a free-standing (010) film of 6 cation layers cut from monoclinic (P21/c) Hf0.5Zr0.5O2, Hf and Zr in alternate planes, 2×1 cell, bare
functional: r2SCAN+rVV10
remark: this method missed its lab check
surface relaxation of the metal-layer spacing d_1,2 compared with the bulk crystal (first layer outermost, mean of both surfaces): -8.0 %
surface relaxation of the metal-layer spacing d_2,3 compared with the bulk crystal (first layer outermost, mean of both surfaces): 1.9 %
surface relaxation of the metal-layer spacing d_3,4 compared with the bulk crystal (first layer outermost, mean of both surfaces): -0.7 %

free-standing (100) slab of tetragonal (P42/nmc) HfO2 with 8 cation layers, indexed on a 3.6 × 3.6 × 5.2 Å cell, with 4 H2O taken up on each face per 37 Å² cell
functional: r2SCAN+rVV10
remark: not checked against measurements; it may have no barrier to the lower form; some molecules are loosely bound and turn easily; sensitive to the arrangement of H; only metastable
(d_1,2 − d_bulk)/d_bulk for cation planes numbered from the face with higher E_vac: -10.9 %
(d_2,3 − d_bulk)/d_bulk for cation planes numbered from the face with higher E_vac: 7.9 %
(d_3,4 − d_bulk)/d_bulk for cation planes numbered from the face with higher E_vac: -3.6 %
(d_4,5 − d_bulk)/d_bulk for cation planes numbered from the face with higher E_vac: 4.0 %
(d_5,6 − d_bulk)/d_bulk for cation planes numbered from the face with higher E_vac: -5.5 %
(d_6,7 − d_bulk)/d_bulk for cation planes numbered from the face with higher E_vac: 11.6 %

a free-standing (100) film of 8 cation layers cut from tetragonal (P42/nmc) ZrO2, indexed on a 3.6 × 3.6 × 5.2 Å cell, with 4 H2O taken up on each face per 37 Å² cell
functional: r2SCAN+rVV10
remark: not checked against measurements
surface relaxation of the metal-layer spacing d_1,2 compared with the bulk crystal (first layer outermost, mean of both surfaces): -9.9 %
surface relaxation of the metal-layer spacing d_2,3 compared with the bulk crystal (first layer outermost, mean of both surfaces): 6.6 %
surface relaxation of the metal-layer spacing d_3,4 compared with the bulk crystal (first layer outermost, mean of both surfaces): -4.6 %
surface relaxation of the metal-layer spacing d_4,5 compared with the bulk crystal (first layer outermost, mean of both surfaces): 4.4 %

7-cation-layer rutile (P42/mnm) TiO2(001) slab in vacuum, bare
functional: r2SCAN+rVV10
remark: this method missed its lab check
surface relaxation of the metal-layer spacing d_1,2 compared with the bulk crystal (first layer outermost, mean of both surfaces): -35.9 %
surface relaxation of the metal-layer spacing d_2,3 compared with the bulk crystal (first layer outermost, mean of both surfaces): 25.2 %
surface relaxation of the metal-layer spacing d_3,4 compared with the bulk crystal (first layer outermost, mean of both surfaces): -5.3 %

unsupported 6-cation-layer slab model of the (100) surface of cubic fluorite CeO2 (Fm-3m), with 1 H2O taken up on each face per 29 Å² cell
functional: r2SCAN+rVV10
remark: not checked against measurements
surface relaxation of the metal-layer spacing d_1,2 compared with the bulk crystal (first layer outermost, mean of both surfaces): -0.4 %
surface relaxation of the metal-layer spacing d_2,3 compared with the bulk crystal (first layer outermost, mean of both surfaces): 0.1 %
surface relaxation of the metal-layer spacing d_3,4 compared with the bulk crystal (first layer outermost, mean of both surfaces): 0.0 %

freestanding MgO thin film with (100) surfaces and 8 cation layers derived from the Fm-3m rocksalt structure, 2×2 cell, with 2 HF taken up on each face per 35 Å² cell
functional: r2SCAN+rVV10
remark: not checked against measurements
surface relaxation of the metal-layer spacing d_1,2 compared with the bulk crystal (first layer outermost, mean of both surfaces): 3.8 %
surface relaxation of the metal-layer spacing d_2,3 compared with the bulk crystal (first layer outermost, mean of both surfaces): -0.2 %
surface relaxation of the metal-layer spacing d_3,4 compared with the bulk crystal (first layer outermost, mean of both surfaces): 0.1 %
surface relaxation of the metal-layer spacing d_4,5 compared with the bulk crystal (first layer outermost, mean of both surfaces): 0.0 %